DFT results

Crystal; Theory; Excess volume per unit grain boundary area [Å]; RA [fΩ m²]
(10-13) GB in Ru with interstitial N at site 1 and O substituting for Ru at the compressed site; r2SCAN meta-GGA; 0.940; 0.686
(20-21) ruthenium grain boundary containing an interstitial carbon impurity in cavity 1; r2SCAN meta-GGA; 0.301; 0.562
Cu Σ9(221) GB with interstitial S at site 1; r2SCAN meta-GGA; 1.01; 0.778
Σ5(310) grain boundary in Ir with B at interstitial site 1 and N at interstitial site 2; r2SCAN meta-GGA; 0.706; 0.763
N-doped W Σ3(110) twist GB (dopant on the small-volume substitutional site); r2SCAN meta-GGA; 0.692; 1.694
(11-23) grain boundary in Ru with C in hole 1 and S in hole 2 and its roomy atom taken out; r2SCAN meta-GGA; 1.04; 0.709
a Σ5(310) grain boundary in Co with P in hole 1; r2SCAN meta-GGA; 0.543; 1.022
Mo Σ13(510) grain boundary; r2SCAN meta-GGA; 0.236; 0.576
(11-23) ruthenium grain boundary containing an interstitial oxygen impurity in cavity 1; r2SCAN meta-GGA; 0.446; 0.663
a (10-12) grain boundary in Ru with O in hole 1 and C for its roomy atom and S for its tight atom; r2SCAN meta-GGA; 1.65; 1.081
a Σ3(112) grain boundary in W with H in hole 3; r2SCAN meta-GGA; 0.185; 1.038
a Σ11(332) grain boundary in W with P in hole 2 and F in hole 3; r2SCAN meta-GGA; 1.09; 2.016
Σ11(332) CSL boundary in W decorated with S in interstice 2 and O in interstice 3; r2SCAN meta-GGA; 0.911; 1.776
Cu Σ3(111) grain boundary with C at interstitial site 1 (3-fold supercell); r2SCAN meta-GGA; 0.303; 0.533
a Σ3(111) grain boundary in Rh with F for its roomy atom and F for its tight atom, in a 3-fold cell; r2SCAN meta-GGA; 1.34; 0.652
a Σ5(310) grain boundary in Mo with N in hole 1 and S for its roomy atom and S for its tight atom, in a 3-fold cell; r2SCAN meta-GGA; 1.08; 1.223
Σ3(112) twin boundary in Ir with O occupying interstitial position 1; r2SCAN meta-GGA; 0.594; 0.662